Simulation summary

- HfSSe [#186]: HSE06 mean electron mass 0.56 m_e
- PbZrN2 [I-42d]: r2SCAN mean electron mass 0.48 m_e
- Fr2AsOF5 [#107]: HSE06 mean electron mass 0.56 m_e
- CsKPdSi2 [P-6m2]: HSE12 mean electron mass 0.36 m_e
- Cu3NbSeTe3 [#160]: PBEsol mean electron mass 0.96 m_e
- CsRbK2Sr4Bi4 [I4mm]: HSE06 mean electron mass 0.17 m_e
- NaIn3As2S2 [#115]: BEEF-vdW (remark: doubtful: the gap is so narrow that the bands may be inverted) mean electron mass 0.04 m_e
- CaPdCl6 [#166]: HLE17 (remark: doubtful) mean electron mass 0.37 m_e
- TlMgSbBr6 [#149], under 1 GPa: r2SCAN mean electron mass 1.02 m_e
- MgSn5O6 [#99], under 1.5 GPa: rev-vdW-DF2 mean electron mass 0.34 m_e
- carbon diselenide [#136], under 1 GPa: rVV10 mean electron mass 0.70 m_e
- IGZO [#160], under +3% shear between [11-20] and [1-100]: vdW-DF-C09 mean electron mass 0.19 m_e; vs measured: unstrained InGaZnO4 (amorphous): electron mass = 0.34 m_e
- C12H24N2S2 [P-1], at 1.5 GPa: HSE06+D3(BJ) mean electron mass 2.78 m_e
- Na2H4InO4Br [#129], at the lattice parameters of Na2H4InO4Cl: PBEsol mean electron mass 0.40 m_e
- tungsten trisulfide [#14]: PBEsol mean electron mass 0.39 m_e
- AlCuSSe [#12]: r2SCAN (remark: doubtful) mean electron mass 0.43 m_e